{"compound": "NiB(110) [Cmcm]/WO3(001) [P4/nmm] junction", "method": "r2SCAN+rVV10", "remark": "this method failed a lab check: work of separation", "work of separation [J/m^2]": 1.13}
{"compound": "SeO2(100) [P42/mbc]/MgGeN2(010) [Pna21] interface", "method": "r2SCAN+rVV10 with HSE06 band edges", "valence band offset Ev(SeO2) − Ev(MgGeN2) [eV]": -2.49, "conduction band offset Ec(SeO2) − Ec(MgGeN2) [eV]": -1.64}
{"compound": "Ni3Si(100) [Pm-3m]/SnTe(100) [Fm-3m] junction", "method": "r2SCAN+rVV10", "minimum atom–atom distance between film and substrate [Å]": 2.48, "interface dipole (ID) [eV]": 0.815}
{"compound": "Pr2O2S(0001) [P-3m1] covered by Cu3Ge(001) [Pmmn], lattice match 3", "method": "r2SCAN+rVV10 with HSE06 band edges", "remark": "this method failed a lab check: a barrier's change between two metals on one substrate; 4f levels left out", "electron injection barrier [eV]": 1.62, "hole injection barrier [eV]": 2.26}
{"compound": "I4/mmm Cs2HgO2(001) on F-43m InAs(100)", "method": "r2SCAN+rVV10", "work of separation [J/m^2]": 0.565, "minimum atom–atom distance between film and substrate [Å]": 2.22, "interface dipole (ID) [eV]": -3.49}
{"compound": "Fm-3m Au(110) on Pbcn CaB2O4(001)", "method": "r2SCAN+rVV10", "minimum atom–atom distance between film and substrate [Å]": 2.48, "interface dipole (ID) [eV]": 1.05}
{"compound": "Ni3P(110) [I-4]/Ag2BaS2(0001) [P-3m1] junction", "method": "r2SCAN+rVV10", "remark": "this method failed a lab check: work of separation", "work of separation [J/m^2]": 1.24}
{"compound": "interface of Al0.375Ga0.625N with Al0.625Ga0.375N, coherently strained to (10−10)-oriented AlN", "method": "HSE06 + SOC", "remark": "this method failed a lab check: barrier for holes", "valence band offset Ev(Al0.375Ga0.625N) − Ev(Al0.625Ga0.375N) [eV]": 0.220}